DFT-PBEsol gives a freestanding sheet of MoSSe (+4.8% biaxial strain in its plane) an E_strained − E_unstrained of 60.55 meV/atom and a mean normal membrane stress (tension positive) of 6.352 N/m.
DFT-PBE gives Cs2ZnS2 (Ibam, orthorhombic) (+4.5% biaxial strain in the (001) plane) an E_strained − E_unstrained of 12.97 meV/atom and a ⟨σ_∥⟩ (tension positive) of 1.165 GPa.
PET-OMat-S (machine-learned potential) predicts that AgCu3As4S4 (Pm) (-1% biaxial strain in the (001) plane) has an E_strained − E_unstrained of 1.305 meV/atom and a ⟨σ_∥⟩ (tension positive) of -1.024 GPa.
revTPSS predicts that ordered Ga0.5In0.5As0.5Sb0.5 (R3m, rhombohedral) (+4.5% uniaxial strain along [0001], other dimensions held) has an E_strained − E_unstrained of 16.57 meV/atom and an applied uniaxial stress (σ > 0 for tension) of 4.148 GPa.
GFN1-xTB (tight binding) predicts that ordered Ga0.75Al0.25N (Pm, monoclinic) (+1.5% shear strain between [010] and [001]) has an E_strained − E_unstrained of 0.490 meV/atom and a shearing stress (τ) of 0.821 GPa.
PET-MAD-S 1.6 (machine-learned potential) predicts that B2NAs (Pm, monoclinic) (+4.5% shear strain between [001] and [010]) (remark: doubtful: it relaxed to a cell whose proportions differ from the given one's by over 8%) has an E_strained − E_unstrained of 11.02 meV/atom and a shearing stress (τ) of 7.542 GPa.
PET-OMat-S (machine-learned potential) gives Cs3AlO3 (P2_1/c, monoclinic) (+3% shear strain between [100] and [010]) an E_strained − E_unstrained of 0.383 meV/atom and a shearing stress (τ) of 0.167 GPa.
DFT-PBE predicts that HfZr3O8 (I-42m) (-1.6% biaxial strain in the (110) plane) has an E_strained − E_unstrained of 5.124 meV/atom and a ⟨σ_∥⟩ (tension positive) of -4.385 GPa.
PET-OMAD-S (machine-learned potential) gives Hg2Zn2SeTe3 (Pm) (-1% biaxial strain in the (001) plane) an E_strained − E_unstrained of 1.493 meV/atom and a ⟨σ_∥⟩ (tension positive) of -0.825 GPa.
EAM (force field) predicts that ordered W0.75Mo0.25 (P2/m, monoclinic) (-1.6% biaxial strain in the (100) plane) has an E_strained − E_unstrained of 13.84 meV/atom and a ⟨σ_∥⟩ (tension positive) of -8.848 GPa.
PET-MAD-S 1.6 (machine-learned potential) gives BaTiO3 (Amm2, orthorhombic) (+2.4% biaxial strain in the (001) plane) an E_strained − E_unstrained of 14.46 meV/atom and a ⟨σ_∥⟩ (tension positive) of 7.050 GPa.
DFT-PBE predicts that Li2AgAuPd2O4 (Pmm2) (+1% biaxial strain in the (100) plane) has an E_strained − E_unstrained of 0.856 meV/atom and a ⟨σ_∥⟩ (tension positive) of 1.314 GPa.
PET-OMAD-S (machine-learned potential) predicts that ordered Hf0.5Ti0.5O2 (C2/m, monoclinic) (+3% uniaxial strain along [010], other dimensions held) has an E_strained − E_unstrained of 10.33 meV/atom and an applied uniaxial stress (σ > 0 for tension) of 8.252 GPa.
PET-OMAD-S (machine-learned potential) predicts that Ta2O5 (Cmmm, orthorhombic) (+3% uniaxial strain along [100]) has an E_strained − E_unstrained of 9.017 meV/atom and an applied uniaxial stress (σ > 0 for tension) of 7.174 GPa.
MACE-MPA-0 (machine-learned potential) predicts that Cd3SeTe2 (Cm, monoclinic) (-1% uniaxial strain along [001]) has an E_strained − E_unstrained of 0.211 meV/atom and an applied uniaxial stress (σ > 0 for tension) of -0.193 GPa.
Tersoff (force field) predicts that SiO2 (P6_422, hexagonal) (+4.5% uniaxial strain along [1-100]) has an E_strained − E_unstrained of 7.987 meV/atom and an applied uniaxial stress (σ > 0 for tension) of 4.166 GPa.